Simulation summary

r²SCAN run on monoclinic HfNb3CN2 [#5], vanadium dopant on a niobium site (site 3 of 3), 1 out of 15 finished: density of states N(E) averaged over approximately E_F ± 0.4 eV = 0.394 states/eV per atom